MgO (space group Fm-3m), Na on Mg's site next to a vacancy of O, charge 0, spin 1/2, about C4v symmetry, nucleus: Mg with 5 O at 2.03 to 2.09 Å, with the most spin; PBEsol on HSE06 geometries; e²qQ/h for ²⁵Mg: 5.10 MHz; Voronoi spin population of the atom: 0.148 electrons